Computed values

Formula	Functional	Remark	E_b for penetration through the sheet, from the most stable site [eV]
lone antimony adatom on suspended monolayer 1H-MoTe2 with a molybdenum monovacancy	RPBE on r2SCAN+rVV10 geometries	not checked against measurements; leaving the opening costs more	2.01